Computed values

Ag2HgGeSe3Te [Cm, no. 8]; DFT (PBEsol); volume: 27.0 Å³ per atom
V5Si [Cmmm]; hybrid DFT (HSE06); density of states within about 0.2 eV of the Fermi level: 0.496 states/eV per atom
K2TiWN4 [I-4], neutral Cu interstitial, 40-atom cell, from the pure elements; hybrid DFT (HSE06) (remark: doubtful: it includes the strain energy of another functional's geometry); formation energy: 2.89 eV
V4GaC3 [P63/mmc], B substituting for C (site 1 of 2), 16.7% B; r2SCAN+D3(BJ); density of states within about 0.4 eV of the Fermi level: 0.394 states/eV per atom
Ba2LaRuS5O [I4mm]; HISS (remark: not the ground state); magnetic moment: 0.30 μB per atom
LaYMn4Si4 [P4/mmm, no. 123], Re substituting for Mn, 1 out of 12; PBEsol+DMFT; largest lasting moment of a d shell in the paramagnet: 2.530 μB; largest instantaneous moment of a d shell: 2.949 μB
In3Ga5Se6S2 [P3m1, no. 156], neutral Ga vacancy (site 5 of 5), vs. pure elements, 48 atoms/cell; PET-OMAD-S+D3(BJ) (machine-learned potential); formation energy: 2.37 eV
Te [Pm-3m], (001) surface, 9.7 Å film; DFT (r2SCAN); surface energy: 0.17 J/m²